DFT results

Within MACE-MPA-0 (machine-learned potential), Zn2GeSiN4 in P2_1, monoclinic (under biaxial strain of +3% in the (001) plane) is found to have an energy relative to the unstrained cell of 21.40 meV/atom and a mean in-plane stress, positive in tension of 9.966 GPa.

HfW3Mo2N6 in P-3m1, trigonal was studied in RPBE, where its volume equals 11 Å³/atom.

Within PBEsol, SnSi2 in Imma, orthorhombic (fixed GeSi2 cell) is found to have a shear modulus (Hill average) of 29.84 GPa and a Young's modulus (Hill average) of 83.02 GPa.

Within rSCAN, γ-Ag3SI is found to have an electron effective mass of 0.19 m_e.